Simulation summary

Within TASK, SrMg₂H₆ (P-31m) is found to have a theoretical smallest direct gap of 5.006 eV. Within HISS, a film with its surfaces parallel to the (101) planes of RbIF (≈8-Å-thick layer with the outermost Rb substituted by Na, indices in the ordered crystal's lattice basis) is found to have a theoretical smallest direct gap of 2.965 eV. Within PBEsol, an isolated sheet of CdI2-type SiS₂ (1-layer-thick film) is found to have a theoretical smallest direct gap of 1.985 eV. Within HSE06, Pb4SSeTe2 (Cm) is found to have a theoretical smallest direct gap of 0.911 eV. Within HSE12s, HgC₄N₂H₄Br₂ (C2/m) is found to have a theoretical smallest direct gap of 3.632 eV. a (110)-oriented RbNa₂Bi surface (Fm-3m) (slab thickness = 11.3 Å) was studied in PBEsol (remark: doubtful: the gap is so narrow that the bands may be crossed or inverted), where its theoretical smallest direct gap equals 0.047 eV. Within HSE06, the (110) surface of KBaHgSb (F-43m) (11.6 Å film) is found to have a theoretical smallest direct gap of 1.350 eV. a (100)-oriented trirutile ZnTa₂O₆ surface (slab thickness = 4.7 Å) was studied in HSE06, where its theoretical smallest direct gap equals 5.088 eV. As measured, bulk ZnTa2O6 (Pbcn) has a band gap of 4.36 eV. Within HLE16, a (001)-oriented scheelite-type CsTcO₄ surface (I4₁/a) (slab thickness = 7.0 Å) is found to have a theoretical smallest direct gap of 3.507 eV. The (110) surface of CsBeCl3 (C2/m) (7.0 Å film) was studied in HSE06, where its theoretical smallest direct gap equals 6.457 eV. Within PBEsol, a (11-20)-oriented Ca₂Cu₂AsSb surface (P-6m2) (slab thickness = 6.4 Å) is found to have a theoretical smallest direct gap of 0.305 eV. Cs₂GeF₂Cl₄ (I4/mmm) was studied in LDA, where its theoretical smallest direct gap equals 3.122 eV. Within HSE12s, a sheet of HfZrTiS6 (Cm) (1 layer) is found to have a theoretical smallest direct gap of 1.636 eV. Within r2SCAN+D4, the (11-20) surface of MgAgCl3 (R-3) (13.0 Å film) is found to have a theoretical smallest direct gap of 3.430 eV. Mg₃V₂O₈ (R-3m) was studied in r2SCAN, where its theoretical smallest direct gap equals 3.734 eV. In the lab, Mg3V2O8 (Cmce) shows an optical gap of 3.85 eV (fundamental absorption boundary, optical absorption). The (100) surface of NaLiTe (P4/nmm) (9.0 Å film) was studied in WC, where its theoretical smallest direct gap equals 2.056 eV.